DFT results

crystal  case  theory  remark  ⁷¹Ga quadrupole coupling constant (C_Q) [MHz]
amorphous InGaZnO4 of low density (5.53 g/cm³)  Ga atom (bonded to 4 O; 3.36 Å from the defect) at interstitial H (charge +1; as a hydroxyl; nearest metals Zn at 2.4 Å, Zn at 2.5 Å, Zn at 2.7 Å, In at 3.1 Å and Ga at 3.4 Å)  LAK on r2SCAN geometries  such values missed their lab check; a learned potential made the glass; includes a lasting rearrangement of the glass  -19.4